[r2SCAN] LaSc5Al4 (space group #123), yttrium incorporated on the lanthanum sublattice (Y_La), 1 in every 4 substituted: density of states within about 0.4 eV of the Fermi energy = 0.636 states/eV per atom
[PBEsol] CuZn2WO6 (space group P1), neutral O vacancy (site 1 of 6), 30-atom cell: M_tot per cell = 1 μ_B, highest spin moment of any atom = 0.387 μ_B
[HSE06] silver metaborate (space group #15), (100) slab, film thickness 8.7 Å: surface energy γ = 0.6 J m-2
[PBEsol] rock-salt zirconium carbide, rhodium incorporated on the zirconium sublattice (Rh_Zr), 1 in every 16 substituted: density of states within about 0.4 eV of the Fermi energy = 0.266 states/eV per atom
[PBEsol] Sr2Au6AgZn (space group #12), neutral vacancy on the gold sublattice (V_Au) (site 1 of 2), supercell of 30 atoms: density of states within about 0.4 eV of the Fermi energy = 0.363 states/eV per atom
[vdW-DF-C09] Ag3Cu (space group P4/nmm), (101) surface, 8.4 Å film: E_vac − EF = 4.3 eV
[r2SCAN] Ge4Si (space group I41/amd), neutral Ge vacancy (next to 4 Ge), 50-atom cell: mean outward displacement of first-shell atoms from the defect site = -0.274 Å, maximum atomic displacement in the host lattice = 0.373 Å
[HSE06] LiInPb2O6 (space group #146): calculated largest Eg near the Fermi energy = 1.663 eV, calculated occupied-unoccupied gap = 1.663 eV
[HSE06] Cu2SiSe3 (space group #8): calculated energy gap = 0.6 eV
[HSE06] ordered InP0.5As0.5 (space group #31), (100) slab, film thickness 10.6 Å: IP = 5.4 eV
[r2SCAN] Nb5Ru6Pd (space group #71): unit cell dimension a = 4.324 Å, b = 6.736 Å, c = 12.82 Å, crystal density = 10.47 g/cm³, ⟨dNN⟩ = 2.656 Å, minimum interatomic distance = 2.625 Å
[WC] BaZn2Al (space group R3m), neutral Ba vacancy, 32-atom cell: density of states within about 0.4 eV of the Fermi energy = 0.558 states/eV per atom
[PBEsol] Y4Au3Zn (space group P4/mmm), (110) surface, 7.5 Å film: surface energy γ = 1.2 J m-2
[SevenNet-l3i5+D3(BJ) (machine-learned potential)] MgB2F8 (space group #12), nanosheet, 1-layer slab: cleavage energy = 0.2 J m-2
[r2SCAN+rVV10] ScIrCoSn (space group F-43m), (110) surface, 4.4 Å film: degree of spin polarisation around EF = -2.23 %, highest spin moment of any atom = 1.456 μ_B
[HISS] SrLa5Au6 (space group #65): density of states within about 0.4 eV of the Fermi energy = 0.602 states/eV per atom
[r2SCAN] LiLuSTe (space group P3m1): V/N = 26 Å³ per atom
[HSE06] Pt2AuZn6 (space group C2/m), (010) surface, 3.8 Å film: density of states within about 0.2 eV of the Fermi energy = 0.259 states/eV per atom
[HSE06] Sc5ZrRh6 (space group #12), palladium incorporated on the rhodium sublattice (Pd_Rh) (next to 6 Sc and 2 Zr), 1 in every 18 substituted: density of states within about 0.4 eV of the Fermi energy = 0.400 states/eV per atom
[PBEsol] CsMnF4 (space group #85), neutral vacancy on the manganese sublattice (V_Mn), supercell of 24 atoms: M_tot per cell = 11 μ_B, highest spin moment of any atom = 3.164 μ_B
[r2SCAN] Ga2SeTe2 (space group Cc), As substituting for Se, 1 in 6: M_tot per cell = 1 μ_B, highest spin moment of any atom = 0.418 μ_B
[PBEsol] La2MnPt3As4 (space group #115), neutral vacancy on the lanthanum sublattice (V_La), 30-atom supercell, referenced to the pure elements (remark: not the ground state): formation energy = 3.9 eV
[DSH] BeAl2Te4 (space group #82), neutral vacancy on the aluminum sublattice (V_Al) (site 2 of 2), supercell of 35 atoms (remark: doubtful): calculated largest Eg near the Fermi energy = 1.025 eV
[r2SCAN] Gd2S3-type Sc2O3 (space group Pnma), (100) surface, 11.2 Å film: calculated direct gap Eg,dir = 3.105 eV [experiment: bulk Sc2O3 (cubic, Ia-3): band gap = 6.0 eV]